First-principles data

Calculations on wurtzite AlN with Y on 8.33% of the cation sites ((0001) film at -3% biaxial strain, one quasi-random Al44Y4N48 cell, single domain) with PBEsol (remark: the same calculation in r2SCAN+rVV10 missed its lab check) yield a d33,f (clamped film, out-of-plane) of 3.18 pm/V.